KAuHg (space group C2/m) was studied in r2SCAN meta-GGA, where its shear modulus equals 12 GPa and its elastic modulus equals 31 GPa.

Within r2SCAN meta-GGA, Nd₄Cu₂O₇ (space group C2/m, No. 12) is found to have a mean atomic volume of 15 Å³ per atom.

Hf₄Zr₃N₈ (space group C2/m, No. 12) was studied in DFT-LDA, where its formation energy per atom equals -2.0 eV per atom.

Na₂Ni₂B₁₂O₂₁ (space group C2/c, No. 15) was studied in HSE06 hybrid DFT, where its computed band gap equals 5.5 eV.

Within r2SCAN meta-GGA, Sn₆GeO₈ (space group P6₃mc, No. 186) is found to have a crystal density of 5.23 g/cc, a formation energy with respect to competing phases of 41 meV/atom and an E_coh of 4.53 eV per atom.

The (001) surface of La4SbTe7 (space group P-4m2) was studied in RPBE, where its H adsorption energy (RPBE) equals 0.91 eV.

Within r2SCAN+rVV10, AuInSe₂ (space group R3̄m, No. 166) is found to have a net magnetic moment μ of 0.0 μB/atom.

Within r2SCAN meta-GGA, Hf₆Zr₃N(010) (space group Cmc2₁, No. 36) is found to have a surface energy σ of 2.0 J m-2.

Within r2SCAN+rVV10, PTe₁₆Se₇O₅₆(201̄) (space group Cm, No. 8) is found to have a surface energy σ of 0.4 J m-2.

Zn₂Ge₂SbAs₃ (space group C2, No. 5) was studied in derived from HSE06, and from the study of doping limits (r2SCAN+rVV10, against HSE06's band edges), where its separation of the n-type and p-type Fermi-level pinning energies equals 1.03 eV.

Tb₃NbO₇ (space group C222₁, No. 20) was studied in r2SCAN meta-GGA, where its crystal density equals 7.65 g/cc and its formation energy with respect to competing phases equals 3 meV/atom.

Within r2SCAN meta-GGA, Ba3Mo2O9 (space group Cm) is found to have a self-trapping energy EST for electrons of 0.57 eV, an electron polaron level depth (E_CBM − ε_pol) of 1.46 eV and a small electron polaron binding energy on a metal or metalloid site of 0.57 eV.

Ni₂NbIn(111) (space group Fm3̄m, No. 225) (ISPIN = 1) was studied in r2SCAN meta-GGA, where its vacuum work function equals 4.6 eV.

Cd31MoSe32 (space group Pm-3m) was studied in r2SCAN meta-GGA, where its mean atomic volume equals 23 Å³ per atom.

Within r2SCAN+rVV10, YRh₃(112̄4) (space group P6₃/mmc, No. 194) is found to have a surface energy σ of 2.3 J m-2.

Within HSE06 hybrid DFT, ilmenite-type MnGeO₃ (space group R3̄, No. 148) is found to have a computed band gap of 3.6 eV.

DyCoCd (space group Cmcm, No. 63) was studied in r2SCAN meta-GGA (remark: 4f moments left out), where its maximum on-site magnetic moment equals 1.46 μB, its μ_0M_s equals 0.00 T, its spin polarization ratio at the Fermi energy (absolute value) equals 0.00 % and its energy by which FM order is favored over the best competing order equals -43 meV per magnetic atom.

Within r2SCAN meta-GGA, HoGa (space group Pm3̄m, No. 221) is found to have a minimum anti-site pair energy of 2.28 eV.

Within HSE06 hybrid DFT, Ag3BiSe4 (space group Cm) is found to have a computed direct band gap of 0.34 eV and a computed band gap with SOC of 0.07 eV.

GeSb₂Se₄ (space group R3m, No. 160) was studied in HSE06+D3, where its formation energy per atom equals -0.2 eV per atom.

Within r2SCAN meta-GGA, epsilon-Cu₃Sb(001) is found to have a vacuum work function of 4.6 eV.

MnFe₄Si₃ (space group Cmcm, No. 63) was studied in r2SCAN meta-GGA, where its computed band gap equals 0.0 eV.

β-GaS was studied in r2SCAN+D4, where its energy to create one sulfur vacancy on a crystal facet equals 3.28 eV.

AgSbTe (space group Pnma, No. 62) was studied in r2SCANh, where its computed band gap equals 0.2 eV.